Simulation summary

- TaSe3 in P21/m, Au substituting for Ta (site 1 of 2), 1 in 12: HISS DOS near E$_{F}$ (about ±0.4 eV) 0.143 states/eV per atom